{"compound": "TaRu2Fe", "space_group": "Fm-3m", "system": "neutral Ru vacancy, 32-atom cell", "method": "DFT-r2SCAN", "remark": "doubtful: two programs disagree under PBEsol", "electronic density of states near the Fermi level (within about 0.4 eV) [states/eV per atom]": 0.442}
{"compound": "CuZnAs", "space_group": "F-43m", "system": "(110) surface, 6.1 Å film", "method": "DFT-r2SCAN", "electronic density of states near the Fermi level (within about 0.2 eV) [states/eV per atom]": 0.191}
{"compound": "SnBiSbTe₄", "system": "Ge at the Bi position (GeBi) in a sheet, 1 out of 4", "method": "DFT-r2SCAN", "work function Φ [eV]": 5.2}
{"compound": "K₃NaZn₂Sn₂", "space_group": "Pm, #6", "system": "neutral Zn-on-Na antisite defect (ZnNa), 32 atoms per supercell, pure elements as reference", "method": "DFT (LDA)", "remark": "doubtful: it includes the strain energy of another functional's geometry", "energy of formation [eV]": 1.1}